DFT results

Compound  Space group  System  Theory  Vacuum work function [eV]
Ir₃Si(101)  I4/mcm  -  r²SCAN  5.10
Mg2Zn  Ibam  (112) surface  r²SCAN  3.82
Ta₉Zn₂(001)  P1̄  -  r²SCAN  4.66
Na₅Bi₄S₉(001)  I4/mmm  -  r2SCAN+rVV10  5.11
hR24-WB₃(101̄1)  -  -  r²SCAN  6.00
YSn₄Te₂(0001)  P3̄m1  -  r²SCAN  5.95
ErMgNi(101̄0)  P6̄2m  spin-unpolarized  r²SCAN  3.18
CaPrGe3  Cmcm  (101) surface  r²SCAN  3.55
Ba₂GaSnTaON₂(001)  P4/nmm  -  r²SCAN  1.44
AcCu₂Si₂(103)  I4/mmm  -  r²SCAN  3.65
ZrTiBi(116)  I4/mmm  -  r2SCAN+rVV10  3.67
Mo5Ga  P-3m1  (01-11) surface  r²SCAN  4.14
RuIr2Sn7  I4/mmm  (110) surface  r²SCAN  4.26
ZrPdAu₂(010)  Pmmn  -  r²SCAN  4.57
MAB phase Mo₂AlB₂(061)  Cmmm  -  LDA  4.60
PdPtCdSn(001)  Cmcm  -  GGA-PBEsol  4.53
Ti2Nb4N3I2Cl4  C2/m  (001) surface  r2SCAN+D4  4.00
LuFe₂P₂(001)  I4/mmm  spin-unpolarized  r²SCAN  2.88
Cu₃SbTe(001)  P4/nmm  -  r²SCAN  4.80
MnSi₂(100)  Cmce  -  r²SCAN  4.01
Ti₂ZnO(101̄0)  P6₃/mmc  -  r²SCAN  3.49
ScNiIn(201)  Pmma  spin-unpolarized  r²SCAN  3.82
Ca3Pb3Bi6Te16  R-3m  (0001) surface  r2SCAN+rVV10  5.88
PdSnTe  P213  (201) surface  r²SCAN  4.47